Computed values

| Formula | Space group | System | Functional | Remark | Result |
|---|---|---|---|---|---|
| wurtzite AlN with Dy on 25% of the cation sites | - | stress-free, one quasi-random Al36Dy12N48 cell, lowest unconstrained path found for polarization reversal in 48 formula units | r2SCAN+rVV10 | 4f levels left out | transition-state cell volume normalised by the number of cation sites 24.39 Å3; saddle-point c/a ratio 1.582; calculated electronic band gap (at the transition state) 3.2 eV |
| LaF3(0001) surface | - | ligand transfer F* + CF3COOH → CF3COO* + HF, which hands CF3COO to a top La atom (originally bonded to 9 F), 1.33 nm² cell | HSE06-D3(BJ)//r2SCAN+rVV10 | r2SCAN+rVV10 missed its lab check on barriers; a lower path may exist; the barrier may be largely the molecule's release from another site; the saddle covers only part of the step; the saddle may be that of another motion | barrier height measured from the adsorbed state 0.49 eV; TS energy relative to separated reactants -0.52 eV; reverse activation barrier relative to the adsorbed products 0.36 eV; overall barrier height with desorption, max(Ej − Ei) for state j after state i 0.75 eV |
| amorphous In-Ga mixed oxide with a molar In-to-Ga ratio of 2:1 | - | O atom (bonded to 1 In and 3 Ga; to 1 In and 2 Ga without the defect; 3.31 Å from the defect) at an O vacancy (charge +2; the missing O was bonded to 2 In and 1 Ga; nearest metals Ga at 2.6 Å, In at 2.6 Å, In at 2.8 Å, In at 3.2 Å and In at 3.4 Å) | r2SCAN | such values missed their lab check; a learned potential made the glass; includes a lasting rearrangement of the glass | C_Q(¹⁷O) -3.07 MHz; ηQ 0.70 |
| Pca2₁ ZrO2 with 6.25% Nd on cation sites, compensated by vacancies on 1.56% of O sites | - | (001) film at -2% biaxial strain, one quasi-random Zr30Nd2O63 cell, lowest unconstrained path found for polarization reversal in 32 formula units | HSE06 on r2SCAN+rVV10 geometries | 4f levels left out | calculated electronic band gap (at the transition state) 5.1 eV |
| amorphous In-Zn mixed oxide with a molar In-to-Zn ratio of 1:5 | - | O atom (bonded to 4 Zn; to 5 Zn without the defect; 3.78 Å from the defect) at interstitial H (charge -1; as a hydroxyl; nearest metals Zn at 2.4 Å, Zn at 2.4 Å, Zn at 2.4 Å, Zn at 2.6 Å and Zn at 2.7 Å) | HSE06 on r2SCAN geometries | such values missed their lab check; a learned potential made the glass; metals trap two of the electrons, and in HSE06 such forms are almost never as stable as charge +1; includes a lasting rearrangement of the glass | C_Q(¹⁷O) 3.81 MHz |
| polar orthorhombic (Pca21) ZrO2 with La on 6.25% of the cation sites and Cl on 3.12% of the anion sites | - | stress-free, one quasi-random Zr30La2O62Cl2 cell | r2SCAN+rVV10 | not checked against measurements | Hill bulk modulus, BH 185 GPa; Hill average of the shear modulus, μH 97 GPa |
| tetragonal rutile SnO2 | - | rhodium incorporated on the tin sublattice (Rh_Sn), charge +1, spin 1, about D2h symmetry, nucleus: Sn with 6 O at 2.06 to 2.08 Å, 5.87 Å from the atom with the most spin, mean of 4 alike | r2SCAN on HSE06 geometries | - | integrated spin magnetization in the atom's Voronoi volume 0.000 electrons |
| H in an interstitial position in amorphous In-Ga-Sn-Zn oxide (In:Ga:Sn:Zn = 2:1:1:2) | - | mean over samples, Fermi level at the conduction band minimum, against ½H2 | HSE06 (relaxed in HSE06) | a learned potential made the glass; not checked against measurements | minimum formation energy among the sites for charge +1 -1.20 eV; lowest formation energy over sites at charge -1, considering only hydride configurations at -1 0.94 eV |
| rearranged form of amorphous Al2O3 with OH, then modified (added HF: 7.2 per nm²) | - | recoil ejection of AlF2 from the surface, kick along the outward normal to the group AlF2 as a whole, which has 1 Al-O and 2 Al-F bonds to the surface and whose Al lies 1.99 Å below the highest atom, 1.11 nm² cell at 0 K, one trajectory after a recoil of 11.28 eV | r2SCAN molecular dynamics | may be off, as the trajectory didn't conserve energy well; a learned potential made the glass | PE gain (t = 10.3 fs) 1.62 eV; PE gain (t = 19.3 fs) 3.31 eV; PE gain (t = 31.3 fs) 4.69 eV; PE gain (t = 46.3 fs) 5.36 eV; PE gain (t = 62.8 fs) 5.64 eV; PE gain (t = 82.3 fs) 6.30 eV |
| Pd(111) surface, no adsorbates or surface termination groups | - | reaction NH3 → NH2* + H* (dissociative adsorption), 1.05 nm² cell | transition-state theory on RPBE//r2SCAN+rVV10 | r2SCAN+rVV10 missed its lab check on barriers; its electronic state is in doubt | log k (base 10, s⁻¹) referenced to the adsorbed state, T = 400 °C 2.6 |
| 4H-SiC | P63mc | Si on C's site next to interstitial F, 4H polytype, charge +3, on the C site with 4 Si at 1.89 Å | r2SCAN | - | Bader charge on a single Si atom at 0.9 Å from the defect centre 0.39 e; Bader charge on a single Si atom at 2.3 Å from the defect centre 2.74 e; average Bader charge of 2 Si atoms 2.4 Å from the defect center (lower-valued of 2 types at that distance) 2.52 e; Si QTAIM charge (single atom, 2.4 Å from the defect centre, higher-valued of 2 site types there) 2.80 e; Bader charge on a single C atom at 2.4 Å from the defect centre -2.74 e; C Bader charge averaged over 2 atoms located 2.8 Å from the center of the defect -2.73 e |
| Pca2₁ HfO2 with 6.25% Sr on cation sites, compensated by vacancies on 3.12% of O sites | - | (111) film at 0% biaxial strain, one quasi-random Hf30Sr2O62 cell, lowest unconstrained path found for polarization reversal in 32 formula units | r2SCAN+rVV10 | not checked against measurements | barrier height for polarization switching 24.3 meV per formula unit |
| m-HfO2 | - | complex of fluorine incorporated on the oxygen sublattice and strontium incorporated on the hafnium sublattice (F_O–Sr_Hf), charge 0, spin 1/2, on the O site with 3 Hf at a mean 2.08 Å, about C1 symmetry, nucleus: Sr with 1 F at 2.30 Å and 6 O at 2.31 to 2.47 Å, part of the defect, 2.37 Å from the atom with the most spin | HSE06 | this charge is never the stable one | integrated spin magnetization in the atom's Voronoi volume 0.018 electrons; s contribution to the site's PAW-sphere spin magnetisation 0.008 electrons; p-projected spin magnetization within the atom's PAW sphere 0.010 electrons; d-orbital spin population in the atom's PAW sphere 0.010 electrons; f-projected spin magnetization within the atom's PAW sphere 0.002 electrons |
| near-interfacial V_O defect with one F atom added, a-La2O3 on a-SiO2 | - | 3.1 Å into the amorphous La2O3 from interface 1 | r2SCAN | one site in one model; a lower structure may be missing; not checked against measurements | DFT reaction energy of passivation against F2 molecules, EF at mid-gap in amorphous La2O3 (negative values exothermic) -5.16 eV; DFT reaction energy of HF passivation with 1/2 H2 by-product, EF at mid-gap in amorphous La2O3 (negative values exothermic) -2.34 eV |
| N vacancy near the SiO2/Al0.25Ga0.75N interface, polar faces of Al0.25Ga0.75N | - | 5.9 Å into the Al0.25Ga0.75N from interface 2, the N face, (000-1), of Al0.25Ga0.75N against SiO2, total charge +1, reaction: the N vacancy + H2 → 2 H on its cations | HSE06 | one path at one site in one model; the H2 is bound to the site; not checked against measurements | reverse energy barrier 2.17 eV |
| α-AlF3(01-12), five-coordinated site | - | ligand transfer F* + HCl → Cl* + HF, which hands Cl to a top Al atom (originally bonded to 5 F), 1.92 nm² cell | ωB97M-V//r2SCAN+rVV10 | not checked against measurements | initial-state adsorption energy E_ads (negative values indicate binding) -0.96 eV |
| interstitial Ga near the a-Al2O3/a-InGa3Zn2O8 interface | - | 1.8 Å into the amorphous InGa3Zn2O8 from interface 1, bonded to 4 O at charge +3, bonded to 3 O + 1 Zn at charge +1, Fermi level at the VBM of amorphous InGa3Zn2O8, against α-Ga | r2SCAN | one site in one model; includes a wider rearrangement of the stack; not converged with the cell's size; an unsure charge correction; its depth differs with its charge; not checked against measurements | E_f (q = +3) -5.43 eV |
| an intermediate of the gas-phase reaction Hf(CH3)2Cp2 + Si(OH)3(Si(OH)3) → Hf(Si(OH)3)(CH3)Cp2 + Si(OH)3(CH3) | - | singlet, whose only reacting bonds are the old Si-Si and the new Si-C; second reactant: a molecular model of an oxygen vacancy, which is an Si-Si bond; surface modeled: silica | PW6B95-D3(BJ)//ωB97X-D3(BJ) | not checked against measurements | relative enthalpy ΔH at 298 K (isolated reactants taken as zero) -90.8 kJ/mol |
| alpha-quartz GeO2 | P3121 | B on Ge's site, net spin 1 μB at charge 0 and 0 μB at charge -1 | DD-r2SCAN | the carrier changes its orbital on the way; one vibration describes it poorly; such barriers missed their lab check, and real ones can be far lower | activation barrier for capture of an electron at charge 0, Marcus model 0.68 eV |
| the reaction Al(hfac)(CH3)* → Al(CH3)* + hfac* on Rh(100) | - | hfac: hexafluoroacetylacetonate | RPBE//rev-vdW-DF2 | this method puts whole depositions too far uphill | reaction energy with each species adsorbed separately 0.41 eV |
| pristine Ge(100) in the p(2×2) asymmetric-dimer structure | - | band of the rock of CH2 bonded to C and N (mixed with the rock of CH3 bonded to C; the lower in wavenumber of 2 such; 4 modes per cell) at the reacting site after the step Hf(NEtMe)4 → Hf(NEtMe)3* + NEtMe*, 1.3 nm² cell | r2SCAN+rVV10 | not checked against measurements; the product may have lower forms | out-of-plane IR intensity per cell 0.8 km/mol |
| SiH4 adsorbed on Si-terminated NiSi2(111) precovered with 13.0 Ni per nm² | - | 1.15 nm² cell | rev-vdW-DF2 | this method missed its lab check on clean surfaces; it binds differently on the clean surface | coverage-induced change in adsorption energy from the clean surface (positive if weaker) -1.33 eV |
| gaseous Al(NCO) | - | name: (isocyanato)aluminium | binary-encounter-Bethe (BEB) theory on G0W0 levels//ωB97X-D3(BJ) | not checked against measurements | ionization rate constant Kiz for Maxwellian electrons at Te = 2 eV 3.5e-16 m³/s; ionization rate constant Kiz for Maxwellian electrons at Te = 3 eV 2.4e-15 m³/s; ionization rate constant Kiz for Maxwellian electrons at Te = 5 eV 1.4e-14 m³/s; ionization rate constant Kiz for Maxwellian electrons at Te = 10 eV 6.2e-14 m³/s |
| Ni(TMEDA)Cl2 + SiH(CH3)3 → NiH(TMEDA)Cl + SiCl(CH3)3 (ligand exchange, gas phase) | - | tmeda: tetramethylethylenediamine | transition-state theory with Eckart tunneling on r2SCAN-D4//ωB97X-D3(BJ) | not checked against measurements | log10 k at 100 °C (high-pressure limit, k in cm³ molecule⁻¹ s⁻¹) -26.6; log10 k at 200 °C (high-pressure limit, k in cm³ molecule⁻¹ s⁻¹) -24.4; log10 k at 300 °C (high-pressure limit, k in cm³ molecule⁻¹ s⁻¹) -22.9; log10 k at 400 °C (high-pressure limit, k in cm³ molecule⁻¹ s⁻¹) -21.9 |